Calculated properties

## tetragonal PdTeI (P42/mmc), (001) surface plane, 11.2 Å thick layer
LDA results
remark: doubtful
electron work function: 5.62 eV

## rhombohedral SmOF, (0001) surface plane, 6.4 Å thick layer
r2SCAN+SOC results
electron work function: 5.02 eV

## orthorhombic Zr3SnN (Cmcm), (100) surface plane, 6.9 Å thick layer
GGA-PBEsol results
electron work function: 3.40 eV

## CsCl-type ScPt, (110) surface plane, 6.9 Å thick layer
rev-vdW-DF2 results
electron work function: 3.93 eV

## tetragonal Sr2IrNiO6 (I4/m), (100) surface plane, 8.2 Å thick layer
r²SCAN results
electron work function: 5.03 eV

## tetragonal Ca4Mg (P-421c), (110) surface plane, 19.9 Å thick layer
HSE results
electron work function: 2.66 eV

## TiMnRhGe, (110) film, about 13 Å thick, with Si for the outermost Ge
GGA-PBEsol results
electron work function: 4.53 eV

## hexagonal Fe3Si (P63/mmc), (0001) surface plane, 8.1 Å thick layer
HSEsol results
remark: doubtful
electron work function: 4.87 eV

## monoclinic TaRh (P2/m), (001) surface plane, 18.1 Å thick layer
GGA-PBEsol results
electron work function: 4.67 eV

## CsCl-type TmAu (Pm-3m), (110) surface, 7.5 Å film
r²SCAN results
remark: doubtful
electron work function: 3.12 eV

## orthorhombic Hf2Co2Zn (Immm), (010) surface plane, 10.3 Å thick layer
r²SCAN results
electron work function: 4.11 eV

## orthorhombic CaAuAl2 (Cmcm), (001) surface plane, 14.0 Å thick layer
TM results
electron work function: 4.13 eV

## TiRh8, (110) film, about 11 Å thick ({100} on the underlying cubic axes), with Pd for the outermost Rh
N12 results
electron work function: 4.45 eV

## TiNbC (R3m), (11-20) surface, 6.2 Å film
HSE results
electron work function: 3.09 eV

## Ti5Te4 (I4/m), (110) surface, 14.3 Å film
HSE results
electron work function: 3.85 eV

## V2GaC (P63/mmc), (11-20) surface, 5.8 Å film
GAM results
electron work function: 3.80 eV

## CuAsO2, neutral Cu monovacancy in a sheet, 32-atom supercell
TM results
remark: doubtful
electron work function: 5.07 eV

## tetragonal Ba2RhPdGa (P4/nmm), (101) surface plane, 8.5 Å thick layer
HSE results
electron work function: 2.73 eV

## TaVB4 (P6/mmm), (11-20) surface, 9.1 Å film
LDA results
electron work function: 5.23 eV

## hexagonal TiIrPt (P63/mmc), (11-20) surface plane, 8.7 Å thick layer
optB88-vdW results
electron work function: 4.90 eV

## tetragonal RuRh2NiAl4 (P4mm), (110) surface plane, 8.4 Å thick layer
r²SCAN results
electron work function: 4.84 eV

## orthorhombic SrAuIn (Pnma), (100) surface plane, 15.3 Å thick layer
HSE results
electron work function: 3.75 eV

## PdNi2Zn3, (110)-oriented slab, ≈8 Å thick, Ni → Mn substitution at the outermost Ni sites
GGA-PBEsol results
electron work function: 4.72 eV

## monoclinic Sc5MoN6 (C2/m), (010) surface plane, 9.3 Å thick layer
HSE12s results
electron work function: 2.36 eV

## orthorhombic HfAuIn (Cmcm), (001) surface plane, 6.8 Å thick layer
r2SCAN+SOC results
electron work function: 3.75 eV

## Ta2Mo (P-3m1), (11-20) surface, 9.1 Å film
r2SCAN+SOC results
electron work function: 4.71 eV

## monoclinic La2PtGa (P21/m), (100) surface plane, 11.4 Å thick layer
r²SCAN results
electron work function: 3.15 eV

## michenerite (PdBiTe), (001) surface plane, 13.3 Å thick layer
optB88-vdW results
electron work function: 4.60 eV

## Ru4Ni (Immm), (010) surface, 5.5 Å film
HSE results
electron work function: 4.94 eV

## rhombohedral Zr3NbN4 (R-3m), (11-20) surface plane, 6.4 Å thick layer
HISS results
electron work function: 2.74 eV

## tetragonal Co4AgAl5 (P4/mmm), (110) surface plane, 6.0 Å thick layer
LDA results
electron work function: 4.91 eV

## HgAsP, (11-20)-oriented slab, thickness t ≈ 9 Å (ordered-cell indices), Sb substitution at the outermost P sites
GGA-PBEsol results
electron work function: 4.35 eV